SrCaAu2Zn (Imm2), -1% uniaxial strain along [001] / hybrid DFT (HSE06) / density of states within about 0.2 eV of the Fermi energy: 0.376 states/eV per atom / E_strain: 0.565 meV atom⁻¹ / applied uniaxial stress (σ > 0 for tension): -0.644 GPa
rhombohedral BaTiO3 (R3m) / hybrid DFT (HSE06) / theoretical band gap: 3.8 eV; vs observed: BaTiO3 (perovskite): band gap = 3.4 eV (thermal gap (electron-hole ionisation enthalpy), extrapolated to 0 K)
ordered Sr0.5Ca1.5Ga (P4mm, #99) / r²SCAN+SOC (remark: doubtful) / density of states within about 0.2 eV of the Fermi energy: 0.653 states/eV per atom
Bi1 K2 Sc1 Te4 (P2/m, #10) / DFT (r2SCAN) / volume: 35 A^3/atom
TlLiCd3O4 (Cm) / hybrid DFT (HSE06) (remark: without LO-TO splitting) / highest Γ-point phonon frequency: 533 cm-1
Mo2 S5 Te1 W1 (P3m1, #156) / rVV10 / volume: 20 A^3/atom
Pb1 S1 Se1 Sn1 (R-3m, #166), -2% biaxial strain parallel to (0001) / DFT (r2SCAN) / strain component in the direction normal to (0001): 2.026 %
Al1 Cu1 Mg2 S4 (I-42m, #121) / r²SCAN+D3(BJ)-ATM / static ε_r: 7
NbW4Mo (C2/m), at 2 GPa / v2-sregTM / theoretical band gap: 0.0 eV
F8 In1 Pd2 (C2/m, #12), -1% strain applied along the [010] axis / hybrid DFT (HSE06) / density of states within about 0.4 eV of the Fermi energy: 0.116 states/eV per atom / E_strain: 0.572 meV atom⁻¹ / applied uniaxial stress (σ > 0 for tension): -1.283 GPa
Ca2 P1 Sb2 (Immm, #71) / WC / density of states within about 0.2 eV of the Fermi energy: 0.267 states/eV per atom
PbB2SnO6 (R-3) / DFT (LDA) / m_e*: 0.52 m_e